Calculated properties

DFT-r2SCAN predicts that hexagonal UNiGa [P-62m] has a ρ × λ (worst axis) of 59.7 ×10⁻¹⁶ Ω m².
DFT-r2SCAN gives orthorhombic Au4Si [C2221] a ρ × λ (worst axis) of 59.1 ×10⁻¹⁶ Ω m².
DFT-r2SCAN gives trigonal Ba2NiCu3Si2 [P3m1] a ρ × λ (worst axis) of 43.6 ×10⁻¹⁶ Ω m².
DFT-r2SCAN gives monoclinic CuPd2Te4 [C2/m] a ρ × λ (worst axis) of 14.5 ×10⁻¹⁶ Ω m².